Computed values

| compound | symmetry | system | theory | remark | result |
|---|---|---|---|---|---|
| hexagonal boron nitride | - | Mg dopant on a B site adjacent to a B antisite on the N site (Mg_B–B_N), at the measured lattice, charge 0, spin 1/2, about C1 symmetry, nucleus: N with 3 B at 1.45 Å, 3.09 Å from the atom with the most spin | hybrid DFT (HSE06) | - | isotropic part of the nitrogen-14 hyperfine tensor 3.84 MHz; dipolar hyperfine coupling T of ¹⁴N (A∥ = A_iso + 2T) 1.12 MHz; CQ(¹⁴N) -0.06 MHz; Voronoi spin population of the atom 0.021 electrons; site-projected net spin of s character (PAW sphere) 0.001 electrons; p contribution to the site's PAW-sphere spin magnetisation 0.013 electrons |
| wurtzite AlN | P63mc | Be on Al's site next to Ti on Al's site, charge +1, spin 1/2, about Cs symmetry, nucleus: N with 3 Al at 1.89 Å, with the most spin | PBEsol on HSE06 geometries | - | isotropic part of the nitrogen-14 hyperfine tensor 15.2 MHz; dipolar hyperfine coupling T of ¹⁴N (A∥ = A_iso + 2T) 28.0 MHz; CQ(¹⁴N) 4.64 MHz; Voronoi spin population of the atom 0.610 electrons |
| wurtzite GaN | P63mc | Fe on Ga's site next to Li on Ga's site, charge +1, spin 3, about Cs symmetry, nucleus: N with 1 Fe at 1.84 Å, 2 Ga at 1.96 Å and 1 Li at 2.04 Å, 1.84 Å from the atom with the most spin | hybrid DFT (HSE06) | may be spin-contaminated | isotropic part of the nitrogen-14 hyperfine tensor 1.72 MHz; dipolar hyperfine coupling T of ¹⁴N (A∥ = A_iso + 2T) -3.63 MHz; CQ(¹⁴N) 3.48 MHz; quadrupole asymmetry parameter 0.39; Voronoi spin population of the atom -0.227 electrons; site-projected net spin of s character (PAW sphere) -0.001 electrons |
| β-silicon nitride | - | O interstitial adjacent to a Mg dopant on a Si site (Oᵢ–Mg_Si), charge -1, spin 1/2, about Cs symmetry, nucleus: N with 2 Si at 1.64 to 1.65 Å and 1 Mg at 1.91 Å, 3.89 Å from the atom with the most spin | PBEsol on HSE06 geometries | - | isotropic part of the nitrogen-14 hyperfine tensor 2.39 MHz; dipolar hyperfine coupling T of ¹⁴N (A∥ = A_iso + 2T) 1.13 MHz; CQ(¹⁴N) 1.44 MHz; Voronoi spin population of the atom 0.021 electrons |